Calculated properties

- zinc-blende gallium arsenide [F-43m], complex of interstitial H and a Ga-site vacancy (H_{i}–V_{Ga}), q = -2: r2SCAN (remark: such values missed their lab check; one k-point can split like atoms by about 0.3 eV) As 3d binding energy shift relative to defect-free bulk in the initial-state approximation (single atom 2.1 Å from the defect centre) -0.26 eV, As 3d binding energy shift relative to defect-free bulk in the initial-state approximation (single atom 2.4 Å from the defect centre) -1.10 eV, As 3d core-electron binding energy shift ΔCEBE referenced to defect-free bulk (initial-state model, mean of 2 atoms at a distance of 2.5 Å from the defect centre) -1.13 eV